Computed values

Crystal	Case	Method	Remark	Stable charge with the Fermi level at the VBM of Si0.75Ge0.25 [e]	Stable charge with the Fermi level at the CBM of Si0.75Ge0.25 [e]
H-decorated V_O near the interface of SiO2 on Si0.75Ge0.25(110) strained to match Si	0.3 Å into the amorphous SiO2 from interface 1	hybrid DFT (HSE06)	one site in one model; shallow levels aren't counted	1	-1
Ni on Si's site near the interface of pseudomorphic Si0.75Ge0.25 on Si(001)	2.1 Å into the Si0.75Ge0.25 from interface 1, at a site bonded to 4 Si	HISS	one site in one model; shallow levels aren't counted	0.00	-2